Computed values

| Crystal | System | Method | Remark | ΔE_r for forming the adsorbed products from the non-interacting reactants [eV] | Reaction energy to the fully separated products, referenced to the separated reactants [eV] |
|---|---|---|---|---|---|
| amorphous HfO2 with 6.7 OH/nm² | reaction O-H* + HfCp(OMe)3 → O-Hf(OMe)3* + CpH (HfCp(OMe)3 = (cyclopentadienyl)trimethoxohafnium) at a full inhibitor layer of acetic acid (bound by AcOH + OH* → C2H3O2* + H2O; 6.7 per nm²), less one molecule per cell,, 1.19 nm² cell | r²SCAN+rVV10 | not checked against measurements; a surface atom is drawn up, over an unknown barrier; one patch of a glass that a learned potential made | -0.44 | -0.28 |